First-principles data

Formula  Space group  System  Theory  Remark  Result
zinc-blende ZnS  -  Cu replacing Zn, q = -1  r2SCAN meta-GGA  -  average Bader charge of 4 S atoms 2.3 Å from the defect center -0.92 e; average Bader charge of 11 Zn atoms 3.8 Å from the defect center 0.93 e
amorphous Si2N2O with 1.7 NH2, 3.4 OH and 3.4 NH per nm²  -  S atom (in CH3O3S, which has no bond to the surface; bonded to 3 O and C; accepting an H bond from N) of reacted MeSO3H (split into CH3O3S (with no bond to the surface) and H (on N)), coverage 0.85 per nm²  r2SCAN on r2SCAN+rVV10 geometries  one small patch, and a learned potential made the glass; the surface is metastable, as it has a lower form; other products may be lower  ground-state q$_{Bader}$(S) 3.24 e; atoms-in-molecules (AIM) charge on S with the core vacancy present and its charge counted 2.39 e; ΔN$_{Bader}$ of the adsorbate (core-hole state minus ground state, overestimates charge transfer) 0.10
Mo2C  Pbcn  S migration by the interstitial mechanism, at rest S takes a site of C and pushes that atom out, at the highest saddle for diffusion along [001], S next to 5 Mo and 2 C, host Mo displaced off the lattice sites  r2SCAN meta-GGA  -  partial charge on sulfur from Bader analysis -0.85 e; sulfur atomic volume V from Bader partitioning 13.7 Å³
bare (111) slab of bixbyite-phase In$_{2}$O$_{3}$  -  S atom (bonded to H and C, and to In of the surface; donating an H bond to O) of intact adsorbed EtSH, 0.56 nm⁻² coverage  r2SCAN on r2SCAN+rVV10 geometries  at best metastable, as a reacted form is lower  ground-state q$_{Bader}$(S) -0.09 e; atoms-in-molecules (AIM) charge on S with the core vacancy present and its charge counted -0.09 e; ΔN$_{Bader}$ of the adsorbate (core-hole state minus ground state, overestimates charge transfer) 0.27
molybdenite (molybdenum disulfide)  P6$_{3}$/mmc  Nb–H complex (Nb$_\text{Mo}$–H$_\text{i}$), 2H, expt. lattice, 0 charge state  r2SCAN meta-GGA  -  partial charge q from Bader analysis of one S atom 3.9 Å away from the defect center, the higher in signed value of 2 types there -0.63 e; average Bader charge of 2 S atoms 4.0 Å from the defect center -0.66 e; average Bader charge of 2 Mo atoms 4.3 Å from the defect center 1.23 e
bare Si$_{0.5}$Ge$_{0.5}$(100) in the p(2×2) buckled-dimer reconstruction  -  S atom (bonded to 2 H, and to Si of the surface) of intact adsorbed H2S, 0.82 nm⁻² coverage  r2SCAN on r2SCAN+rVV10 geometries  one random arrangement of the alloy; at best metastable, as a reacted form is lower  ground-state q$_{Bader}$(S) -0.14 e; atoms-in-molecules (AIM) charge on S with the core vacancy present and its charge counted -0.19 e; ΔN$_{Bader}$ of the adsorbate (core-hole state minus ground state, overestimates charge transfer) 0.53
amorphous HfO2 with 6.7 OH per nm²  -  S atom (bonded to O of the surface) of adsorbed atomic S, coverage 0.84 per nm²  r2SCAN on r2SCAN+rVV10 geometries  one small patch, and a learned potential made the glass; a bond of the surface opens  ground-state q$_{Bader}$(S) -0.22 e; atoms-in-molecules (AIM) charge on S with the core vacancy present and its charge counted 0.09 e; ΔN$_{Bader}$ of the adsorbate (core-hole state minus ground state, overestimates charge transfer) 0.69
bare Cu(111) slab  -  S atom (bonded to 4 F, and to Cu of the surface) of intact adsorbed SF4, 1.14 nm⁻² coverage  r2SCAN on r2SCAN+rVV10 geometries  -  ground-state q$_{Bader}$(S) 2.38 e; atoms-in-molecules (AIM) charge on S with the core vacancy present and its charge counted 1.61 e; ΔN$_{Bader}$ of the adsorbate (core-hole state minus ground state, overestimates charge transfer) 1.08